Compound; Space group; Theory; Result
ordered In2Te0.5Se2.5; P1, triclinic; r2SCAN+rVV10; "m*_DOS,e 0.15 mₑ; effective electron mass m_n* in the direction of lowest mass 0.14 mₑ; heaviest principal electron mass 0.17 mₑ; energy of the next band above the CBM at the same k-point, relative to the CBM 0.74 eV; DOS effective mass m_d* for holes 1.25 mₑ; smallest principal effective mass of holes 0.39 mₑ"
CsCrSnSe4; Pm, monoclinic; r2SCAN+rVV10; "m*_DOS,e 0.90 mₑ; effective electron mass m_n* in the direction of lowest mass 0.34 mₑ; heaviest principal electron mass 6.49 mₑ; energy of the next band above the CBM at the same k-point, relative to the CBM 1.33 eV; DOS effective mass m_d* for holes 3.78 mₑ; smallest principal effective mass of holes 0.61 mₑ"
ordered LiBa0.5Sr0.5Sb; P6_3/mmc, hexagonal; r2SCAN+rVV10; "m*_DOS,e 2.20 mₑ; effective electron mass m_n* in the direction of lowest mass 0.50 mₑ; heaviest principal electron mass 2.97 mₑ; energy of the next band above the CBM at the same k-point, relative to the CBM 0.10 eV; DOS effective mass m_d* for holes 0.61 mₑ; smallest principal effective mass of holes 0.10 mₑ"
MgAl2S4; R-3m, rhombohedral; r2SCAN+rVV10; "m*_DOS,e 1.50 mₑ; effective electron mass m_n* in the direction of lowest mass 0.36 mₑ; heaviest principal electron mass 1.71 mₑ; energy of the next band above the CBM at the same k-point, relative to the CBM 0.12 eV; DOS effective mass m_d* for holes 5.30 mₑ; smallest principal effective mass of holes 1.57 mₑ"
CsCN; R3m; r2SCAN+rVV10; "m*_DOS,e 1.25 mₑ; effective electron mass m_n* in the direction of lowest mass 0.69 mₑ; heaviest principal electron mass 0.79 mₑ; energy of the next band above the CBM at the same k-point, relative to the CBM 0.00 eV; DOS effective mass m_d* for holes 3.24 mₑ; smallest principal effective mass of holes 1.01 mₑ"
Sr2CaPbO4; Fmm2, orthorhombic; r2SCAN; "m*_DOS,e 2.343 mₑ; effective electron mass m_n* in the direction of lowest mass 0.835 mₑ; heaviest principal electron mass 1.804 mₑ; energy of the next band above the CBM at the same k-point, relative to the CBM 0.10 eV; DOS effective mass m_d* for holes 1.084 mₑ; smallest principal effective mass of holes 0.294 mₑ"
chalcopyrite MgSiN2; -; r2SCAN; "m*_DOS,e 0.42 mₑ; effective electron mass m_n* in the direction of lowest mass 0.39 mₑ; heaviest principal electron mass 0.45 mₑ; energy of the next band above the CBM at the same k-point, relative to the CBM 0.85 eV; DOS effective mass m_d* for holes 4.38 mₑ; smallest principal effective mass of holes 1.54 mₑ"
ZnGa2SiN4; I-42m, tetragonal; r2SCAN; "m*_DOS,e 0.26 mₑ; effective electron mass m_n* in the direction of lowest mass 0.26 mₑ; heaviest principal electron mass 0.26 mₑ; energy of the next band above the CBM at the same k-point, relative to the CBM 0.91 eV; DOS effective mass m_d* for holes 5.18 mₑ; smallest principal effective mass of holes 1.47 mₑ"
CdZnP2S6; R3; r2SCAN+rVV10; "m*_DOS,e 0.40 mₑ; effective electron mass m_n* in the direction of lowest mass 0.24 mₑ; heaviest principal electron mass 1.14 mₑ; energy of the next band above the CBM at the same k-point, relative to the CBM 1.18 eV; DOS effective mass m_d* for holes 4.49 mₑ; smallest principal effective mass of holes 0.73 mₑ"
K3Ag3Bi2; R-3m; r2SCAN+rVV10; "m*_DOS,e 0.49 mₑ; effective electron mass m_n* in the direction of lowest mass 0.17 mₑ; heaviest principal electron mass 5.22 mₑ; energy of the next band above the CBM at the same k-point, relative to the CBM 1.08 eV; DOS effective mass m_d* for holes 4.41 mₑ; smallest principal effective mass of holes 0.49 mₑ"
LiPbO(OH); P4/nmm, tetragonal; r2SCAN; "m*_DOS,e 2.21 mₑ; effective electron mass m_n* in the direction of lowest mass 0.27 mₑ; heaviest principal electron mass 28.49 mₑ; energy of the next band above the CBM at the same k-point, relative to the CBM 0.52 eV; DOS effective mass m_d* for holes 3.33 mₑ; smallest principal effective mass of holes 0.49 mₑ"
Sn3Se2I2; R-3m, rhombohedral; r2SCAN; "m*_DOS,e 0.28 mₑ; effective electron mass m_n* in the direction of lowest mass 0.30 mₑ; heaviest principal electron mass 0.35 mₑ; energy of the next band above the CBM at the same k-point, relative to the CBM 0.82 eV; DOS effective mass m_d* for holes 0.16 mₑ; smallest principal effective mass of holes 0.13 mₑ"
Cu2PtBr6; P-31m, trigonal; r2SCAN+rVV10; "m*_DOS,e 2.00 mₑ; effective electron mass m_n* in the direction of lowest mass 0.36 mₑ; heaviest principal electron mass 0.68 mₑ; energy of the next band above the CBM at the same k-point, relative to the CBM 0.04 eV; DOS effective mass m_d* for holes 1.61 mₑ; smallest principal effective mass of holes 0.85 mₑ"
NaTi2N3; Cmcm, orthorhombic; r2SCAN; "m*_DOS,e 0.51 mₑ; effective electron mass m_n* in the direction of lowest mass 0.09 mₑ; heaviest principal electron mass 7.52 mₑ; energy of the next band above the CBM at the same k-point, relative to the CBM 1.57 eV; DOS effective mass m_d* for holes 0.48 mₑ; smallest principal effective mass of holes 0.09 mₑ"
K2Ce(BO3)2; R-3m, rhombohedral; r2SCAN; "m*_DOS,e 30.78 mₑ; energy of the next band above the CBM at the same k-point, relative to the CBM 0.23 eV; DOS effective mass m_d* for holes 3.01 mₑ; smallest principal effective mass of holes 1.59 mₑ; m_h* along the heaviest direction 17.16 mₑ; vertical energy spacing from the valence band edge to the next band below 0.45 eV"
ScOBr; Pmmn, orthorhombic; r2SCAN+D4; "m*_DOS,e 3.41 mₑ; closest approach in energy of the next band to the lowest conduction band in the vicinity of the CBM 0.31 eV; effective electron mass m_n* in the direction of lowest mass 0.80 mₑ; energy of the next band above the CBM at the same k-point, relative to the CBM 0.38 eV; DOS effective mass m_d* for holes 5.19 mₑ; minimum splitting between the top two valence bands near the VBM 0.00 eV"
CuCrO2; Pnma, orthorhombic; r2SCAN+U; "m*_DOS,e 3.04 mₑ; closest approach in energy of the next band to the lowest conduction band in the vicinity of the CBM 0.42 eV; effective electron mass m_n* in the direction of lowest mass 1.54 mₑ; heaviest principal electron mass 3.07 mₑ; energy of the next band above the CBM at the same k-point, relative to the CBM 0.66 eV; DOS effective mass m_d* for holes 2.97 mₑ"
delafossite AgFeO2; R-3m, rhombohedral; r2SCAN; "m*_DOS,e 2.19 mₑ; effective electron mass m_n* in the direction of lowest mass 0.64 mₑ; heaviest principal electron mass 4.86 mₑ; energy of the next band above the CBM at the same k-point, relative to the CBM 0.39 eV; DOS effective mass m_d* for holes 5.19 mₑ; smallest principal effective mass of holes 1.67 mₑ"
TlSbO3; R-3, rhombohedral; r2SCAN; "m*_DOS,e 1.41 mₑ; effective electron mass m_n* in the direction of lowest mass 0.86 mₑ; heaviest principal electron mass 5.01 mₑ; energy of the next band above the CBM at the same k-point, relative to the CBM 2.25 eV; DOS effective mass m_d* for holes 0.97 mₑ; smallest principal effective mass of holes 0.52 mₑ"
CsMn4As3; P4/mmm, tetragonal; r2SCAN+rVV10; "m*_DOS,e 2.10 mₑ; effective electron mass m_n* in the direction of lowest mass 1.10 mₑ; heaviest principal electron mass 2.22 mₑ; energy of the next band above the CBM at the same k-point, relative to the CBM 0.81 eV; DOS effective mass m_d* for holes 2.67 mₑ; smallest principal effective mass of holes 0.60 mₑ"
ordered Mg0.5Hg0.5O; R-3m, rhombohedral; r2SCAN+rVV10; "m*_DOS,e 1.84 mₑ; effective electron mass m_n* in the direction of lowest mass 0.36 mₑ; heaviest principal electron mass 1.17 mₑ; energy of the next band above the CBM at the same k-point, relative to the CBM 3.24 eV; DOS effective mass m_d* for holes 4.36 mₑ; smallest principal effective mass of holes 1.40 mₑ"
BaSe2; C2/c, monoclinic; r2SCAN+rVV10; "m*_DOS,e 0.81 mₑ; effective electron mass m_n* in the direction of lowest mass 0.13 mₑ; heaviest principal electron mass 5.39 mₑ; energy of the next band above the CBM at the same k-point, relative to the CBM 0.29 eV; DOS effective mass m_d* for holes 3.90 mₑ; smallest principal effective mass of holes 0.81 mₑ"
ordered ZnGeAs0.5P1.5; Fmm2, orthorhombic; r2SCAN+D4; "m*_DOS,e 0.19 mₑ; closest approach in energy of the next band to the lowest conduction band in the vicinity of the CBM 1.16 eV; effective electron mass m_n* in the direction of lowest mass 0.13 mₑ; heaviest principal electron mass 0.20 mₑ; energy of the next band above the CBM at the same k-point, relative to the CBM 1.28 eV; DOS effective mass m_d* for holes 0.51 mₑ"
YOBr; R-3m, rhombohedral; r2SCAN; "m*_DOS,e 3.70 mₑ; effective electron mass m_n* in the direction of lowest mass 0.83 mₑ; energy of the next band above the CBM at the same k-point, relative to the CBM 1.50 eV; DOS effective mass m_d* for holes 4.16 mₑ; smallest principal effective mass of holes 1.54 mₑ; m_h* along the heaviest direction 6.90 mₑ"
SrMnAsF; P4/nmm, tetragonal; r2SCAN; "m*_DOS,e 5.30 mₑ; effective electron mass m_n* in the direction of lowest mass 1.83 mₑ; heaviest principal electron mass 21.04 mₑ; energy of the next band above the CBM at the same k-point, relative to the CBM 0.00 eV; DOS effective mass m_d* for holes 3.47 mₑ; smallest principal effective mass of holes 0.44 mₑ"
CsVI3; Pm-3m, cubic; r2SCAN+rVV10; "m*_DOS,e 3.16 mₑ; effective electron mass m_n* in the direction of lowest mass 1.29 mₑ; heaviest principal electron mass 1.29 mₑ; energy of the next band above the CBM at the same k-point, relative to the CBM 0.13 eV; DOS effective mass m_d* for holes 12.25 mₑ; smallest principal effective mass of holes 3.10 mₑ"
Cd5Te4Cl2; P4_2/nmc, tetragonal; r2SCAN+rVV10; "m*_DOS,e 0.13 mₑ; effective electron mass m_n* in the direction of lowest mass 0.13 mₑ; heaviest principal electron mass 0.15 mₑ; energy of the next band above the CBM at the same k-point, relative to the CBM 0.52 eV; DOS effective mass m_d* for holes 2.03 mₑ; smallest principal effective mass of holes 0.53 mₑ"
2H-LiNbS2; -; r2SCAN; "m*_DOS,e 2.03 mₑ; effective electron mass m_n* in the direction of lowest mass 0.50 mₑ; heaviest principal electron mass 0.72 mₑ; energy of the next band above the CBM at the same k-point, relative to the CBM 0.71 eV; DOS effective mass m_d* for holes 0.58 mₑ; smallest principal effective mass of holes 0.56 mₑ"
BaSrYH7; Cm, monoclinic; r2SCAN+rVV10; "m*_DOS,e 1.45 mₑ; effective electron mass m_n* in the direction of lowest mass 0.48 mₑ; heaviest principal electron mass 2.16 mₑ; energy of the next band above the CBM at the same k-point, relative to the CBM 1.92 eV; DOS effective mass m_d* for holes 0.33 mₑ; smallest principal effective mass of holes 0.30 mₑ"
double perovskite Ba2YSbO6; -; r2SCAN; "m*_DOS,e 0.43 mₑ; effective electron mass m_n* in the direction of lowest mass 0.44 mₑ; heaviest principal electron mass 0.44 mₑ; energy of the next band above the CBM at the same k-point, relative to the CBM 0.50 eV; DOS effective mass m_d* for holes 7.19 mₑ; smallest principal effective mass of holes 2.19 mₑ"
Si5H4; Imma, orthorhombic; r2SCAN+rVV10; "m*_DOS,e 1.05 mₑ; effective electron mass m_n* in the direction of lowest mass 0.12 mₑ; energy of the next band above the CBM at the same k-point, relative to the CBM 0.42 eV; DOS effective mass m_d* for holes 0.85 mₑ; smallest principal effective mass of holes 0.14 mₑ; vertical energy spacing from the valence band edge to the next band below 0.31 eV"
K2ZrTeO6; Fm-3m, cubic; r2SCAN; "m*_DOS,e 0.86 mₑ; effective electron mass m_n* in the direction of lowest mass 0.42 mₑ; heaviest principal electron mass 0.42 mₑ; energy of the next band above the CBM at the same k-point, relative to the CBM 1.99 eV; DOS effective mass m_d* for holes 7.71 mₑ; smallest principal effective mass of holes 2.00 mₑ"